Simulation summary

AlAs5B2Ga2 (space group R3m) by r2SCAN → lowest zone-center optical phonon frequency (negative if imaginary) 51.94 cm⁻¹
Al2As3PSr3 (space group C2), +2.4% [100] uniaxial strain, lateral dimensions fixed by r2SCAN → lowest zone-center optical phonon frequency (negative if imaginary) 56.82 cm⁻¹